monoclinic lutetium orthovanadate (C2/c), Ru_Lu center, 1 in 4; vdW-DF-cx (remark: doubtful: it includes the strain energy of another functional's geometry); substitution energy: 9.73 eV
CrSi2-type niobium digermanide, (0001) slab, 6.8 Å film; r2SCAN meta-GGA; work function Φ: 4.32 eV
tetragonal Al4InP5 (I-4), (100) slab, 13.1 Å film; GGA-PBEsol (remark: doubtful: the cell isn't fully relaxed); ionisation energy: 5.11 eV
trigonal AlGeO3 (P-31m), (11-20) slab, 9.7 Å film; HSE06 hybrid DFT; calculated VBM–CBM gap: 3.96 eV